First-principles data

Within r2SCAN+rVV10, a loss peak (mostly the antisymmetric N-H stretch of weakly hydrogen-bonded NH2 bonded to Hf and Si) in the infrared difference spectrum (after less before, reacting groups only, field normal to the surface, 20 cm-1 line width) of the step N-HfCl3* + N2H4 → N-HfCl2(NHNH2)* + HCl (earlier: HfCl4 binds at N-H and loses Cl as HCl) on NH2/NH-terminated β-Si3N4(0001) (6.0 NH2 nm⁻², 6.0 NH nm⁻²) (cell covering 1.5 square nanometres) (remark: not checked against measurements; the product may have lower forms) is found to have an IR intensity loss per cell (equivalent single line of the same peak height) of 8.3 km/mol. A loss peak (mostly the O-H stretch of hydrogen-bonded OH bonded to Si) in the infrared difference spectrum (after less before, reacting groups only, field normal to the surface, 20 cm-1 line width) of the step O-Hf(C5H5)2Cl* + H2O → O-Hf(C5H5)2(OH)* + HCl (earlier: HfCp2Cl2 binds at O-H and loses Cl as HCl) on α-cristobalite SiO2(101) slab bearing 4.9 single silanols (≡Si-OH) per square nanometer of surface (cell covering 1.6 square nanometres) was studied in r2SCAN+rVV10 (remark: not checked against measurements; the product may have lower forms), where its IR intensity loss per cell (equivalent single line of the same peak height) equals 160 km/mol. Within r2SCAN+rVV10, a loss peak (mostly the O-H stretch of hydrogen-bonded OH bonded to two Zr) in the infrared difference spectrum (after less before, reacting groups only, field normal to the surface, 20 cm-1 line width) of the step O-H* + HfCl4 → O-HfCl3* + HCl on hydroxyl-covered monoclinic ZrO2(001) with 7.5 bridged OH groups per nm² (cell covering 1.1 square nanometres) (remark: not checked against measurements; the product may have lower forms) is found to have an IR intensity loss per cell (equivalent single line of the same peak height) of 9.3 km/mol. Within r2SCAN+rVV10, a loss peak (mostly the O-H stretch of OH bonded to two Al; the lower in wavenumber of 2 such) in the infrared difference spectrum (after less before, reacting groups only, field normal to the surface, 20 cm-1 line width) of the step O-H* + HfBr4 → O-HfBr3* + HBr on hydroxyl-terminated α-Al2O3(0001) (15.3 μ-OH/nm²) (cell covering 1.4 square nanometres) (remark: not checked against measurements; the product may have lower forms) is found to have an IR intensity loss per cell (equivalent single line of the same peak height) of 16 km/mol.